monoclinic Rb3Y2PuSe6 [C2/m] was studied in r2SCAN+rVV10, where its Rb 4p orbital occupancy per atom equals 6.0, its rubidium 4p band centre (filled states only, valence band top at zero) equals -11.31 eV, its Y 4d orbital occupancy per atom equals 1.7, its Pu 6d orbital occupancy per atom equals 2.0, its Pu 5f orbital occupancy per atom equals 5.3 and its plutonium 5f band centre (filled states only, valence band top at zero) equals -0.57 eV.